Simulation summary

C₂TaTiV (space group R3m) / r²SCAN / magnetization M 0.00 μB per atom
orthorhombic perovskite NaMgF₃(001) on top of monoclinic PbTi₃O₇(100) / r²SCAN+rVV10 with HSE06 band edges / valence band step from PbTi₃O₇ to NaMgF₃ -4.23 eV / conduction band step from PbTi₃O₇ to NaMgF₃ 2.09 eV
orthorhombic RuSb₂(110)/tetragonal CdZnTe₂(100) [zincblende (110)] junction / r²SCAN+rVV10 / ideal work of separation 0.500 J m⁻² / shortest distance across the interface 2.93 Å / interface dipole Δ -0.401 eV
B1 LiF(100) contacted by cubic La(100) / r²SCAN+rVV10 with HSE06 band edges (remark: this method failed a lab check: a barrier's change between two metals on one substrate) / n-SBH 4.05 eV / p-SBH 7.80 eV
cubic KMgF₃(110)/cubic SiGe(110) junction / r²SCAN+rVV10 / ideal work of separation 0.925 J m⁻² / shortest distance across the interface 1.82 Å / interface dipole Δ -1.94 eV
interface of In₀.₂₅Ga₀.₇₅As₀.₇₅Sb₀.₂₅ with Al₀.₅₆₂₅Ga₀.₄₃₇₅As₀.₄₃₇₅Sb₀.₅₆₂₅, strained to InP (001) / HSE06+SOC / conduction band step from In₀.₂₅Ga₀.₇₅As₀.₇₅Sb₀.₂₅ to Al₀.₅₆₂₅Ga₀.₄₃₇₅As₀.₄₃₇₅Sb₀.₅₆₂₅ 0.843 eV / valence band step from Al₀.₅₆₂₅Ga₀.₄₃₇₅As₀.₄₃₇₅Sb₀.₅₆₂₅ to In₀.₂₅Ga₀.₇₅As₀.₇₅Sb₀.₂₅ 0.0715 eV / calculated energy gap of In₀.₂₅Ga₀.₇₅As₀.₇₅Sb₀.₂₅ 0.534 eV / calculated energy gap of Al₀.₅₆₂₅Ga₀.₄₃₇₅As₀.₄₃₇₅Sb₀.₅₆₂₅ 1.45 eV
TlCuTiTe3 (space group P21/m), (20-1) surface / r²SCAN (remark: perhaps lowered by a distortion) / γ_surf 0.23 J m⁻²
Ta2Si (space group I4/mcm) / r²SCAN / formation energy per atom -0.61 eV atom⁻¹ [expt.: formation enthalpy = -127 kJ/mol (298 K)]
Fm-3m NaCl(100) on P-3m1 Mg3Sb2(0001) / r²SCAN+rVV10 / ideal work of separation 0.481 J m⁻² / shortest distance across the interface 2.57 Å / interface dipole Δ -0.882 eV
TiO₂(101) (I4₁/amd)/cubic Cs₂SnCl₆(110) junction / r²SCAN+rVV10 / ideal work of separation 0.341 J m⁻² / shortest distance across the interface 2.69 Å / interface dipole Δ 0.271 eV
orthorhombic Mg₂SiO₄(101)/rhombohedral B₆As(011̄2) junction / r²SCAN+rVV10 / ideal work of separation 1.83 J m⁻² / shortest distance across the interface 1.42 Å / interface dipole Δ -3.19 eV
tetragonal MgF₂(101) on top of triclinic HfZrO₄(110) [baddeleyite (110)] / r²SCAN+rVV10 with HSE06 band edges / valence band step from HfZrO₄ to MgF₂ -2.71 eV / conduction band step from HfZrO₄ to MgF₂ 1.56 eV
monoclinic HfO₂(101̄)/orthorhombic AlInN₂(110) [wurtzite (10-10)] junction / r²SCAN+rVV10 / ideal work of separation 2.17 J m⁻² / shortest distance across the interface 1.84 Å / interface dipole Δ -0.0381 eV
cubic LaCd(111)/hexagonal AlN(112̄0) junction / r²SCAN+rVV10 / shortest distance across the interface 2.21 Å / interface dipole Δ -1.42 eV
Fm-3m NaF(100) on P212121 Ag2SiO3(001) / r²SCAN+rVV10 with HSE06 band edges / valence band step from Ag₂SiO₃ to NaF -3.14 eV / conduction band step from Ag₂SiO₃ to NaF 3.68 eV
cubic CaO(100)/rhombohedral TlErS₂(0001) junction / r²SCAN+rVV10 / ideal work of separation 0.229 J m⁻² / shortest distance across the interface 3.20 Å / interface dipole Δ -0.356 eV
O₄SiV₂ (111) surface (space group Fd3̄m) / r²SCAN / O adsorption energy with the functional used in this calculation -2.43 eV
P63mc AlN(10-10) on F-43m BN(111)A, fit 4 / r²SCAN+rVV10 / ideal work of separation 2.26 J m⁻² / shortest distance across the interface 1.55 Å / interface dipole Δ 0.892 eV
hexagonal MoS₂(0001)/cubic RbI(100) junction / r²SCAN+rVV10 / ideal work of separation 0.228 J m⁻² / shortest distance across the interface 3.58 Å / interface dipole Δ 0.168 eV
cubic AgBr(100) on top of cubic TiNiSn(100) / r²SCAN+rVV10 with HSE06 band edges / valence band step from TiNiSn to AgBr -1.49 eV / conduction band step from TiNiSn to AgBr -0.139 eV
cubic CaS(100)/rhombohedral RbLuS₂(101̄1) junction, fit 3 / r²SCAN+rVV10 / ideal work of separation 0.321 J m⁻² / shortest distance across the interface 2.93 Å / interface dipole Δ 1.19 eV
interface of InGaAs (In fraction 0.8125) with AlAsSb (Sb fraction 0.4375), strained to InAs (001) / HSE06+SOC / conduction band step from In₀.₈₁₂₅Ga₀.₁₈₇₅As to AlAs₀.₅₆₂₅Sb₀.₄₃₇₅ 0.976 eV / valence band step from AlAs₀.₅₆₂₅Sb₀.₄₃₇₅ to In₀.₈₁₂₅Ga₀.₁₈₇₅As 0.0529 eV / calculated energy gap of In₀.₈₁₂₅Ga₀.₁₈₇₅As 0.262 eV / calculated energy gap of AlAs₀.₅₆₂₅Sb₀.₄₃₇₅ 1.29 eV
cubic NaCl(110)/cubic ZnAl₂O₄(110) junction, fit 2 / r²SCAN+rVV10 / ideal work of separation 0.697 J m⁻² / shortest distance across the interface 2.18 Å / interface dipole Δ -1.47 eV
Rh/BP(110) / r²SCAN / specific interfacial energy -0.119 J m⁻²